First-principles data

With B3LYP-D4/C-PCM with 12 explicit outer waters, we obtain for the aqueous species Co(CH3O3S)(H2O)5⁺ (octahedral, quartet, ligand bound by 1 sulfuryl O; ligand, in any protonation state: methanesulfonate) a mean bond length from Co to the ligand's sulfuryl O of 2.184 Å, an average cobalt–water bond length of 2.124 Å, a number of hydrogen bonds accepted from the solute by outer-shell water molecules of 8 and a number of H-bonds accepted by the solute from the outer waters of 5.